With transition-state theory on rev-vdW-DF2//r2SCAN+rVV10, we obtain for the reaction Mo(CO)6 → Mo(CO)5* + CO* at a full inhibitor layer of methanethiol (bound by MeSH → CH3S* + ½ H2; 8.1 per nm²) on pristine W(110) (lateral cell area 1.48 nm², under 10 Pa of gas) (remark: not checked against measurements; a higher saddle may lie on the way; from a constrained structure, not a true saddle; other bonds change too; the inhibitors move aside, over an unknown barrier; the product can fall back, so it assumes a further step that takes 1 s; the top may be a constrained point on the way into the layer; with estimated vibrations) a log10 of the net turnover frequency in s⁻¹ at 150 °C, neglecting competing reactions of -37.3, a log10 of the net turnover frequency in s⁻¹ at 250 °C, neglecting competing reactions of -30.8 and a log10 of the net turnover frequency in s⁻¹ at 350 °C, neglecting competing reactions of -27.8.
With PBEsol, we obtain for Mn at the Cu(111)/N-terminated wurtzite AlN(000$\bar{1}$) coincidence interface (A = 0.72 nm² per solute, coincidence lattice of 13:9 surface meshes, azimuthal rotation 13.9°, AlN strained by -2.2% and -2.2%) (remark: not checked against measurements; an idealized interface, with no sites tried inside the AlN) a segregation energy at the most stable site, relative to a substitutional site in bulk Cu (negative = favorable segregation) of -0.89 eV.
Calculations on an interstitial titanium atom ($\mathrm{Ti_{i}}$) in zinc-blende AlSb (Δμ$_i$ = 0 for all elements, relative to the elemental phases) with r2SCAN+rVV10 with HSE06 band edges (remark: a lower state may be missing; not checked against measurements) yield a ΔH$_f$ (E$_F$ = E$_{VBM}$ + E$_g$/2) of 0.95 eV and a preferred defect charge q with the electron chemical potential at mid-gap of 1 e.
With LAK on r2SCAN geometries, we obtain for an O atom (bonded to 1 In and 2 Ga at 1.84 to 2.21 Å) in amorphous In-Ga oxide (In:Ga = 1:5) (defect-free, quenched sample 2) (remark: such values missed their lab check; a learned potential made the glass) a C_Q (e²qQ/h) of ¹⁷O of 5.18 MHz.
With r2SCAN+rVV10, we obtain for initially bare Al(110), after adsorbing 26.7 F per nm² (0.90 nm² cell) (remark: a rebuilt layer, which a real surface needn't reach; this method missed its lab check on level shifts) an E$_{vac}$ − E$_F$ of 3.25 eV and a work function change upon surface modification of -0.93 eV.
With RPBE, we obtain for Cr on Fe's site at the 1/2⟨111⟩ edge dislocation in Fe (Im-3m) (Burgers vector 1/2⟨111⟩, line along ⟨112⟩, glide plane (110), one defect per 7.0 Å of line) (remark: functionals differ widely in iron) a m$_{Hirshfeld}$(Cr) at the dislocation core of 2.68 μ_B.
With r²SCAN, we obtain for polar orthorhombic (Pca21) HfO2 with Sc on 6.25% of the cation sites and W on 3.12% of the cation sites (stress-free, one quasi-random Hf29Sc2WO64 cell, single domain, axis 1 the long one and 3 along the polarization as counted from fluorite) (remark: not checked against measurements) a stiffness tensor element c$_{11}$ of 359 GPa, a stiffness tensor element c$_{22}$ of 404 GPa, a stiffness tensor element c$_{33}$ of 400 GPa, a stiffness tensor element c$_{23}$ of 128 GPa, a stiffness tensor element c$_{13}$ of 100 GPa and a stiffness tensor element c$_{12}$ of 135 GPa.
Calculations on an In atom (bonded to 5 O at 2.05 to 2.18 Å; 2.5 Å from the defect's centre; 5.0 Å into the amorphous In3GaZn2O8 from the interface) at an O vacancy with added F (charge +1; 2.6 Å into the amorphous In3GaZn2O8 from the interface) in a stack of bilayer of a-Al$_2$O$_3$ on top of a-In$_3$GaZn$_2$O$_8$ with r2SCAN ΔSCF on HSE06 geometries (remark: atoms' shifts narrowly missed their lab check; one small model of the interface) yield an In 3d core-electron binding energy shift (ΔCEBE), zeroed at the interior average of the amorphous In$_3$GaZn$_2$O$_8$ film without the defect of 0.33 eV.
With ωB97M(2)//PBE0-D3(BJ), we obtain for the gas-phase reaction AlH(CH3)F → Al(CH3)F + H (remark: not checked against measurements) a reaction enthalpy at 298 K of 355.5 kJ mol⁻¹.
With PBEsol + Boltzmann transport, we obtain for MnP-type PtSi(010) capped with a thin melt-quenched TiN layer (layer loading 43 atoms per square nanometre, mean of 2 model structures, 134 Å² cell in plane) (remark: the same calculation in r2SCAN missed its lab check on pure metals; a learned potential made the layer; so thin a layer can crystallize, which makes the result depend on the cell) a non-specularity 1 − p of electron scattering (0 if specular) of 0.771, a current-direction-averaged slope of film resistivity versus inverse thickness per surface, thick-film limit of 23.07 μΩ cm nm, a resistivity increase due to surface scattering times film thickness, per surface, for thick films carrying current along [100] of 23.07 μΩ cm nm and a resistivity increase due to surface scattering times film thickness, per surface, for thick films carrying current along [001] of 23.11 μΩ cm nm.
With rev-vdW-DF2, we obtain for Ni(cyclo[CCHCHCHCH]) adsorbed on Al/Ni-terminated NiAl(110) precovered with 1.8 Ni(Cp) per nm² (A = 1.64 nm²) a net charge of the adsorbed species by Bader analysis of -1.13 e, a change in work function due to adsorption of -0.17 eV and a highest harmonic vibrational frequency of the adsorbate of 3140 cm⁻¹.
Calculations on Mo3Re2C (P4132) (r2SCAN structure) with LAK + Boltzmann transport with a constant mean free path (remark: not checked against measurements) yield a transverse orbital magnetoresistance ratio averaged over three axes for field times mean free path of 100 T nm of 4.0 %, a transverse orbital magnetoresistance ratio averaged over three axes for field times mean free path of 1000 T nm of 79 %, an orbital Δρ/ρ (B ∥ I, three-axis average, Bℓ = 100 T nm) of 2.7 % and an orbital Δρ/ρ (B ∥ I, three-axis average, Bℓ = 1000 T nm) of 35 %.